{"formula": "a-SiO2 with 4.1 OH/nm²", "case": "etch step (*O)2SiF(OH) + HCl(g) → (*O)2SiClF + H2O(g) (HCl replacing OH), one Si at the site coordinated before the step to F at 1.59 Å and O at 1.59, 1.61 and 1.63 Å, 1.45 nm² simulation cell", "xc": "r2SCAN+rVV10", "remark": "one patch of a glass that a learned potential made; one site of one small amorphous model; the reference surface relaxed to a lower form; the surface is metastable, as it has a lower form", "zero-point energy contribution to the activation energy from the adsorbed state [eV]": 0.03, "ZPE(TS) − ZPE(separated reactants) [eV]": 0.09, "ZPE correction to the adsorption energy before reaction [eV]": 0.05, "zero-point contribution to the reaction energy with reactants and products both at infinite separation [eV]": 0.04}